First-principles data

r²SCAN ΔSCF on r²SCAN+rVV10 geometries gives a surface Ru atom (bonded to 9 Ru, and to W of the adsorbate; 0.1 Å below the adsorbate-free surface's top heavy atom) beside intact adsorbed WCl5 on clean (0001) surface of ruthenium (coverage 0.99 per nm²) (remark: its lab check passed, but had no case like this; at best metastable, as a reacted form is lower) a Ru 3d5/2 binding energy (referenced to the Fermi level, calibrated to one measured line) of 279.71 eV, a binding energy offset of the ruthenium 3d5/2 photoemission peak from the substrate's own peak of -0.29 eV, a Ru 3d5/2 BE shift from the substrate line (initial-state part only) of -0.29 eV and a Ru 3d5/2 XPS shift due to final-state effects, measured from the substrate's own peak of 0.00 eV.

RPBE ΔSCF on r²SCAN+rVV10 geometries predicts that a surface Ru atom (bonded to 6 Al and 4 Ru, and to In of the adsorbate; level with the adsorbate-free surface's top heavy atom; one of 2 alike) beside reacted InMe3 (split into CH3In (on Al and Ru) and 2 × CH3 (on Al and Ru)) on bare, unpassivated (110) RuAl (coverage 1.00 per nm²) (remark: its lab check passed, but had no case like this; its calibration, in a metal, may not carry over; other products may be lower) has a Ru 3d5/2 binding energy (referenced to the Fermi level, calibrated to one measured line) of 278.67 eV.